Crystal; Space group; System; Method; Remark; Energy of formation [eV]
Al2CuTa; P4/mmm; neutral Al-site vacancy, vs. pure elements, 32 atoms/cell; HSE06; doubtful: it includes the strain energy of another functional's geometry; 2.68
CuSbSe; Pnma; neutral Sb-site vacancy, vs. pure elements, 24 atoms/cell; PET-OMAD-S (machine-learned potential); -; 1.08
BrO4Rb; Pnma; neutral H in an interstitial position, vs. pure elements, 48 atoms/cell; vdW-DF-C09; doubtful: it includes the strain energy of another functional's geometry; -1.15
Pt4SSe9V; P3m1; neutral Pt-site vacancy (site 2 of 4), vs. pure elements, 45 atoms/cell; rMS-RPBEl; doubtful: it includes the strain energy of another functional's geometry; 3.12
Ga6InP7; P1; neutral P-site vacancy (site 3 of 4), vs. pure elements, 28 atoms/cell; PBEsol+D3; doubtful: it includes the strain energy of another functional's geometry; 3.55
O6PbRu2Sn; R3; neutral Ru-site vacancy (site 2 of 2), vs. pure elements, 30 atoms/cell; r2SCAN; doubtful: a reported test of magnetic order or of stability may not show what is said of it; -0.41
LiMoS2; P-1; neutral S-on-Li antisite (site 2 of 2), 32-atom cell, from the pure elements; r2SCAN; -; 3.61
Cr4TaTi; F-43m; neutral Ti on the Cr site, vs. pure elements, 24 atoms/cell; optPBE-vdW; doubtful: it includes the strain energy of another functional's geometry; 0.41
S3SeSnTa; P3m1; neutral Se-site vacancy, vs. pure elements, 24 atoms/cell; LDA; doubtful: it includes the strain energy of another functional's geometry; 2.40
CuZn2WO6; P1; neutral O vacancy (site 5 of 6), 30-atom cell, from the pure elements; r2SCAN+rVV10; doubtful: it includes the strain energy of another functional's geometry; 3.65
CaYZn10; Pmmm; neutral Ca self-interstitial, vs. pure elements, 24 atoms/cell; r2SCAN; -; 2.75
LiPSr; P63/mmc; neutral Sr-site vacancy, vs. pure elements, 24 atoms/cell; HSE06; doubtful: it includes the strain energy of another functional's geometry; 5.01
magnesium pyrovanadate; C2/m; neutral O-site vacancy (4-fold site), vs. pure elements, 33 atoms/cell; WC; doubtful: it includes the strain energy of another functional's geometry; 4.73
GePtTe; Pca21; neutral Te on the Ge site, vs. pure elements, 24 atoms/cell; PBEsol; -; 1.16
P7Ru12Sc2; P-6; neutral P-site vacancy (5-fold site), vs. pure elements, 42 atoms/cell; r2SCAN; -; 4.70
In3Mg2Rh; Pmma; neutral Mg-site vacancy (10-fold site), vs. pure elements, 24 atoms/cell; MACE-MPA-0 (machine-learned potential); -; 0.78
palladium ditelluride; Pnma; neutral Pd-site vacancy, 24-atom cell, Te-rich growth conditions; r2SCAN; -; 0.62
CaCl6Mn; C2; neutral Cl-site vacancy (site 2 of 3), vs. pure elements, 32 atoms/cell; r2SCAN+rVV10; -; 1.12
O9Sc4Y2; Cm; neutral O self-interstitial, vs. pure elements, 30 atoms/cell; LDA; doubtful: it includes the strain energy of another functional's geometry; 0.33
MgO6Zn5; C2/m; neutral O-site vacancy (next to 6 Zn), vs. pure elements, 36 atoms/cell; SevenNet-l3i5 (machine-learned potential); -; 4.05
ordered Sn0.3125Ge0.3125Si0.375; P1; neutral Sn on the Ge site (site 1 of 5), vs. pure elements, 32 atoms/cell; PBEsol; -; 0.09
ordered Hf0.5Ti0.5W7; Cmmm; neutral W-site vacancy (site 2 of 6), vs. pure elements, 32 atoms/cell; SevenNet-0 (machine-learned potential); -; 2.83
Ge5SnTe6; Cm; neutral Sn on the Te site (site 5 of 6), vs. pure elements, 36 atoms/cell; r2SCAN-L; doubtful: it includes the strain energy of another functional's geometry; 1.37
TiTaC; R3m; neutral C vacancy (site 1 of 2), 24-atom cell, from the pure elements; rMS-RPBEl; doubtful: it includes the strain energy of another functional's geometry; 2.47
Al3Ga3InN7; R3m; neutral Ga-site vacancy (site 2 of 3), vs. pure elements, 42 atoms/cell; optB86b-vdW; doubtful: it includes the strain energy of another functional's geometry; 7.29
S3Se7Sn3Zr2; Cm; neutral S-site vacancy (next to 1 Sn and 2 Zr), vs. pure elements, 30 atoms/cell; rVV10; -; 1.86
Al3C3Hf4Ta2; C2/c; neutral Hf-site vacancy (site 1 of 2), vs. pure elements, 24 atoms/cell; LDA; doubtful: it includes the strain energy of another functional's geometry; 5.40
WTi2SnS8; C2/m; neutral W interstitial, 36-atom cell, from the pure elements; r2SCAN+SOC; doubtful: it includes the strain energy of another functional's geometry; 0.93
ordered TaWS0.5Se3.5; P3m1; neutral Ta-site vacancy (site 2 of 2), vs. pure elements, 48 atoms/cell; HSE06+D3(BJ); doubtful: it includes the strain energy of another functional's geometry; 4.72
Ag9Mg2Sr; R-3m; neutral Mg-site vacancy, vs. pure elements, 48 atoms/cell; optPBE-vdW; doubtful: it includes the strain energy of another functional's geometry; 1.24
CoSb2Y; P4/nmm; neutral H in an interstitial position, vs. pure elements, 32 atoms/cell; r2SCAN; doubtful; 0.31
Mg2AuIn; P4/mmm; neutral Mg vacancy, 32-atom cell, from the pure elements; r2SCAN; -; 1.09